According to the study of doping limits (r2SCAN, against HSE06's band edges), trigonal BaMg5As4 (P-3m1, #164) has an E_C − E_F at the n-type doping limit of -0.32 eV, a p-type Fermi-level pinning energy above the valence-band maximum of -0.19 eV and a min(n-type doping limit below CBM, p-type doping limit above VBM) of -0.32 eV.